DFT results

- cubic VKCl<sub>6</sub> in #216: PET-OMat-S (machine-learned potential) cell volume per atom 30.8 A^3/atom
- triclinic Co<sub>4</sub>Se<sub>4</sub>BrCl<sub>3</sub> in #1: r2SCAN+rVV10 cell volume per atom 19.4 A^3/atom
- YScAg4 in P4/mmm: PET-OMAD-S (machine-learned potential) cell volume per atom 19.2 A^3/atom
- trigonal Yb<sub>6</sub>O<sub>6</sub>SeS<sub>2</sub> in #162: MACE-MPA-0 (machine-learned potential) (remark: doubtful: it relaxed to a cell whose proportions differ from the given one's by over 8%) cell volume per atom 18.4 A^3/atom